r2SCAN meta-GGA run on amorphous InGaZnO₄ quenched at 3 K/ps, Ga atom (with a share of the trapped electrons; neighbours O at 1.87, 1.87 and 1.92 Å; nearest metal In at 2.61 Å; 1.47 Å from the defect) at an O vacancy (charge 0; the missing O was bonded to 1 In, 1 Ga and 1 Zn; nearest metals Ga at 1.5 Å, Zn at 1.8 Å, In at 1.8 Å, In at 3.4 Å and Zn at 3.4 Å) (remark: a learned potential made the glass) finished: increase in s-electron count within the atomic sphere relative to the same atom without the defect = 0.05